compound  symmetry  method  average volume per atom [Å³/atom]
ordered BaMg1.5Cd0.5As2  C222  r2SCAN+rVV10  25.6
GdMg4Cu2Cd  Immm  r²SCAN  20.3